First-principles data

AlN (10$\bar{1}$0) contacted by FeB$_4$ was studied in r2SCAN with HSE06 band edges (remark: this method failed its lab check), where its Schottky barrier Φ$_n$ equals 2.74 eV and its Schottky barrier Φ$_p$ equals 2.87 eV.
Within r2SCAN with HSE06 band edges, Cr3Ga on GaN(0001) (remark: this method failed its lab check) is found to have a Schottky barrier Φ$_n$ of 0.66 eV and a Schottky barrier Φ$_p$ of 2.49 eV.